Calculated properties

Calculations on O₁₁Sc₂Si₄ [P1̄] with LDA yield an electron effective mass m* of 1.60 mₑ.